Within a mean-field microkinetic model on optB88-vdW//rev-vdW-DF2 (worse than guessing on published processes), thermal ALD of Mo on Mo(321) using Mo(N(CH₃)₂)4 and H₂O (doses: 10 Pa for 2 s then 100 Pa for 10 s, with 5 s purges) (remark: this model missed its lab check; every site acts as a step edge in the model; the model has no sink for the precursor's carbon, so any that stays limits growth; saturation is unsure, as dense layers rebuild the surface; self-limited growth, with solid MoO2 favoured) is found to have a net Mo growth per cycle at 300 °C of 0.19 atoms/nm².